* hydroxylated α-cristobalite SiO2(101) (single silanols, 4.9 OH/nm²), band of the Si-O stretch of OH bonded to Si (mixed with the bend of OH bonded to Si; motion of the slab's own bonds; 8 modes per cell) at the reacting site after the step O-SiMe3* + AlCl3 → O-AlCl2* + SiMe3Cl (earlier: SiMe3(NMe2) binds at O-H and loses NMe2 as HNMe2), 1.6 nm² cell: PBEsol (remark: such values missed their lab check in r2SCAN+rVV10; the product may have lower forms) harmonic band position averaged over modes with intensities as weights 921 cm-1